At the r²SCAN+rVV10 level, Ba5In4Sb6 (Pmmn) shows a 5p orbital population per Ba atom (occupied states) of 6.0, a mean energy of the filled barium 5p states measured from the valence band edge of -13.82 eV, a 5s orbital population per In atom (occupied states) of 1.2, a mean energy of the filled indium 5s states measured from the valence band edge of -5.87 eV, a 5p orbital population per In atom (occupied states) of 2.1 and a 5s orbital population per Sb atom (occupied states) of 1.7.
According to r2SCAN, rhombohedral Ca₂YSbO₆ (R3̄, No. 148) has a 4d orbital population per Y atom (occupied states) of 1.3, a mean energy of the filled yttrium 4d states measured from the valence band edge of -2.20 eV, a 5s orbital population per Sb atom (occupied states) of 0.7, a mean energy of the filled antimony 5s states measured from the valence band edge of -7.01 eV, a 5p orbital population per Sb atom (occupied states) of 1.1 and a mean energy of the filled antimony 5p states measured from the valence band edge of -3.86 eV.
According to r2SCAN, Ti3Al (I4/mmm) has a 3d orbital population per Ti atom (occupied states) of 2.9, a barycentre of the filled part of the Ti 3d band referenced to the Fermi energy of -1.27 eV, a 3p orbital population per Al atom (occupied states) of 2.6 and a barycentre of the filled part of the Al 3p band referenced to the Fermi energy of -2.46 eV.
According to r2SCAN, Ni2Pd2SnSi (P4mm) has a 3d orbital population per Ni atom (occupied states) of 8.9, a barycentre of the filled part of the Ni 3d band referenced to the Fermi energy of -2.47 eV, a 4d orbital population per Pd atom (occupied states) of 9.3, a barycentre of the filled part of the Pd 4d band referenced to the Fermi energy of -3.94 eV, a 5s orbital population per Sn atom (occupied states) of 1.4 and a barycentre of the filled part of the Sn 5s band referenced to the Fermi energy of -8.74 eV.
According to r2SCAN, Al5As2PSe3 (Pmm2) has a 3p orbital population per Al atom (occupied states) of 1.7, a 4s orbital population per As atom (occupied states) of 1.4, a mean energy of the filled arsenic 4s states measured from the valence band edge of -11.24 eV, a 4p orbital population per As atom (occupied states) of 3.9, a mean energy of the filled arsenic 4p states measured from the valence band edge of -2.99 eV and a 3p orbital population per P atom (occupied states) of 4.0.
According to r²SCAN+rVV10, monoclinic Cu₃ReCl₂F₆ (C2/m, No. 12) has a 2p orbital population per F atom (occupied states) of 5.6 and a barycentre of the filled part of the F 2p band referenced to the Fermi energy of -6.13 eV.
At the r2SCAN level, monoclinic Sc₆SbP₂Se₃ (C2/m, No. 12) shows a 3p orbital population per P atom (occupied states) of 4.1, a barycentre of the filled part of the P 3p band referenced to the Fermi energy of -3.60 eV, a 4p orbital population per Se atom (occupied states) of 4.8 and a barycentre of the filled part of the Se 4p band referenced to the Fermi energy of -4.66 eV.
At the r2SCAN level, monoclinic LiCd₂(SeO₃)₂(OH) (P2₁/c, No. 14) shows a 2p orbital population per O atom (occupied states) of 5.0 and a mean energy of the filled oxygen 2p states measured from the valence band edge of -2.49 eV.
According to r²SCAN+U+rVV10, TiGeO3 (I4/m) has a 2p orbital population per O atom (occupied states) of 4.9 and a mean energy of the filled oxygen 2p states measured from the valence band edge of -3.40 eV.
According to r2SCAN, TlBaSrCa2Cu3O9 (Pm) has a 6s orbital population per Tl atom (occupied states) of 0.9, a barycentre of the filled part of the Tl 6s band referenced to the Fermi energy of -5.25 eV, a 6p orbital population per Tl atom (occupied states) of 0.8, a barycentre of the filled part of the Tl 6p band referenced to the Fermi energy of -2.48 eV, a 5p orbital population per Ba atom (occupied states) of 5.9 and a barycentre of the filled part of the Ba 5p band referenced to the Fermi energy of -10.69 eV.
According to r2SCAN, monoclinic Sc₇HfZr₄ (P2/m, No. 10) has a 3d orbital population per Sc atom (occupied states) of 1.8, a barycentre of the filled part of the Sc 3d band referenced to the Fermi energy of -0.93 eV, a 5d orbital population per Hf atom (occupied states) of 3.0, a barycentre of the filled part of the Hf 5d band referenced to the Fermi energy of -1.19 eV, a 4d orbital population per Zr atom (occupied states) of 3.3 and a barycentre of the filled part of the Zr 4d band referenced to the Fermi energy of -1.20 eV.
At the r2SCAN level, monoclinic CaSc₅Se₆ (C2/m, No. 12) shows a 3d orbital population per Sc atom (occupied states) of 2.0, a barycentre of the filled part of the Sc 3d band referenced to the Fermi energy of -3.20 eV, a 4p orbital population per Se atom (occupied states) of 4.9 and a barycentre of the filled part of the Se 4p band referenced to the Fermi energy of -5.14 eV.
At the r2SCAN level, tetragonal La₈RuIr₅ (I4̄, No. 82) shows a 5d orbital population per La atom (occupied states) of 2.1, a barycentre of the filled part of the La 5d band referenced to the Fermi energy of -2.38 eV, a 4f orbital population per La atom (occupied states) of 0.2, a barycentre of the filled part of the La 4f band referenced to the Fermi energy of -1.86 eV, a 4d orbital population per Ru atom (occupied states) of 7.5 and a barycentre of the filled part of the Ru 4d band referenced to the Fermi energy of -1.44 eV.
According to r2SCAN, rhombohedral CdGaPS (R3m, No. 160) has a 4d orbital population per Cd atom (occupied states) of 10, a mean energy of the filled cadmium 4d states measured from the valence band edge of -8.07 eV, a 4s orbital population per Ga atom (occupied states) of 1.0, a mean energy of the filled gallium 4s states measured from the valence band edge of -6.99 eV, a 4p orbital population per Ga atom (occupied states) of 1.8 and a 3p orbital population per P atom (occupied states) of 3.9.
At the r2SCAN level, YSc2Rh4Zn (R-3m) shows a 4d orbital population per Y atom (occupied states) of 2.1, a barycentre of the filled part of the Y 4d band referenced to the Fermi energy of -2.84 eV, a 3d orbital population per Sc atom (occupied states) of 1.8, a barycentre of the filled part of the Sc 3d band referenced to the Fermi energy of -2.59 eV, a 4d orbital population per Rh atom (occupied states) of 8.5 and a barycentre of the filled part of the Rh 4d band referenced to the Fermi energy of -2.55 eV.
At the r2SCAN level, monoclinic Ta₃Nb₄W₂ (C2/m, No. 12) shows a 5d orbital population per Ta atom (occupied states) of 3.9, a barycentre of the filled part of the Ta 5d band referenced to the Fermi energy of -1.85 eV, a 4d orbital population per Nb atom (occupied states) of 4.3, a barycentre of the filled part of the Nb 4d band referenced to the Fermi energy of -1.73 eV, a 5d orbital population per W atom (occupied states) of 5.0 and a barycentre of the filled part of the W 5d band referenced to the Fermi energy of -2.11 eV.